With r2SCAN, we obtain for Sc$_{6}$P$_{2}$SeS$_{3}$ (C2/m) a real part ε$_{1}$ of the complex permittivity for 633 nm light of 0.43 and an imaginary part of the dielectric function at 633 nm of 2.4.
Calculations on dolomite-type MgCd(CO$_{3}$)$_{2}$ (R$\bar{3}$) with r2SCAN yield an E$_{hull}$ of 0.0 meV/atom, a cohesive energy of 5.37 eV/atom and a D$_{calc}$ of 4.14 g/cm³.
With r2SCAN, we obtain for Ni$_{3}$Te$_{4}$Se$_{2}$ (C2/m) a hyperbolic window width of 0.00 eV and a ⟨ε$_{2}$^inter⟩ (800–2500 nm) of 40.
With r2SCAN, we obtain for Li$_{4}$RhPdCd$_{2}$ (P$\bar{4}$m2) an unscreened Drude plasma energy of 5.10 eV, a minimum Drude plasma frequency over polarization directions of 5.04 eV, an energy of the lowest-lying plasmon of 6.25 eV, a localised surface plasmon Q factor (−ε$_{1}$/ε$_{2}$) for 633 nm light of 0.83, a solar absorptance at zero transmittance of 30 % and a T$_{lum}$ (film thickness 10 nm) of 33 %.
Calculations on AcAlOsO$_{6}$ (P312) with r2SCAN yield an E$_{hull}$ of 20 meV/atom, a cohesive energy of 6.08 eV/atom, a D$_{calc}$ of 7.47 g/cm³ and a formation energy per atom including spin-orbit coupling of -2.494 eV/atom.
With r2SCAN, we obtain for ScRhIrIn (F$\bar{4}$3m) a Sc 3d partial density of states at the Fermi level per eV per Sc atom of 0.13, a Rh 4d partial density of states at the Fermi level per eV per Rh atom of 0.31, an Ir 5d partial density of states at the Fermi level per eV per Ir atom of 0.17, an In 5s partial density of states at the Fermi level per eV per In atom of 0.006 and an In 5p partial density of states at the Fermi level per eV per In atom of 0.12.
With r2SCAN, we obtain for BaSr$_{2}$Pd (Pnna) a resistivity–mean free path product along the worst axis of 106 ×10⁻¹⁶ Ω m².
Calculations on TlBi2CrO6 (R3) with r²SCAN+U yield an electron effective mass in the ab plane of 0.72 m₀ and an electron effective mass along the c axis of 0.76 m₀.